DFT results

Compound	Case	Theory	Remark	Step in the planar-averaged electrostatic potential, upper vacuum minus lower [V]
ZrS2(1L)/In2Te3(1L) stack (polar In2Te3, α-In2Se3 prototype)	2×2 on √3×√3 R30°, polar layer lattice-matched by strain and polarized toward ZrS2, contact on its tetrahedral side	rev-vdW-DF2	not checked against measurements; rough, as the gap is nearly or fully closed	-0.036
monolayer GaSe-type AlS on a polar monolayer of α-In2Se3-type Ga2S3	1×1 on 1×1 cells, the polar layer strained to fit, the polar layer's dipole towards GaSe-type AlS, which lies on its fourfold side	HSE06-D3(BJ) on r2SCAN+rVV10 geometries	not checked against measurements	1.692